orthorhombic ZnMg2S2Se in #36; HSE06; bulk modulus 60 GPa
tetragonal Cr8Ta3Hf in #115; PET-OMat-S (machine-learned potential); bulk modulus 233 GPa
Mg2AlGa3O8 in R-3m; PBEsol; bulk modulus 179 GPa
rhombohedral ordered Mg0.8Zn0.2Se in #160; SevenNet-l3i5 (machine-learned potential); bulk modulus 45 GPa
tetragonal ordered Hg0.2Zn0.8S in #119; PET-MAD-S 1.6+D3(BJ) (machine-learned potential); bulk modulus 73 GPa
Mg3Rh3In in R-3m; PBEsol; bulk modulus 114 GPa
monoclinic NiCo3La4Ca2 in #8; PBEsol; bulk modulus 37 GPa
tetragonal GaAl4As2Bi3 in #119; r2SCAN; bulk modulus 54 GPa
NaSbS2 in R3m; PBEsol; bulk modulus 46 GPa
AsSeCl in P21/m; HSE06+D3(BJ); bulk modulus 26 GPa
orthorhombic V2TiC2 in #71; SevenNet-l3i5 (machine-learned potential); bulk modulus 218 GPa
trigonal Nb3TiS5Se3 in #156; rVV10; bulk modulus 44 GPa
tetragonal Pd5FePt2 in #139; PBEsol; bulk modulus 223 GPa
tetragonal BiIn2Pt4Ti4Sb in #82; PET-MAD-S 1.6+D3(BJ) (machine-learned potential); bulk modulus 133 GPa
rhombohedral RuSc2PbO6 in #146; PBEsol; bulk modulus 153 GPa
cubic AlRh7 in #225; PET-OMat-S (machine-learned potential); bulk modulus 227 GPa
hexagonal Cu5Pt in #189; PET-OMat-S (machine-learned potential); bulk modulus 156 GPa
tetragonal CdAg2SiS4 in #121; PET-OMat-S (machine-learned potential); bulk modulus 57 GPa
tetragonal InTlCuAgTe4 in #82; BEEF-vdW; bulk modulus 33 GPa
Sr2CaTe3 in P-3m1; PBEsol; bulk modulus 37 GPa
cubic Ru4NbSc in #216; PBEsol; bulk modulus 244 GPa
tetragonal Tl2MgSiSe4 in #121; PBEsol; bulk modulus 31 GPa
monoclinic AuAgCa2O4 in #12; CAM-B3LYP; bulk modulus 104 GPa
rhombohedral Zn2CdMgS4 in #160; PET-MAD-S 1.6 (machine-learned potential); bulk modulus 65 GPa